At the DFT (r2SCAN) level, ZrRhP [Pnma] shows a mismatch between the filled Rh d states and copper's of 0.74 eV.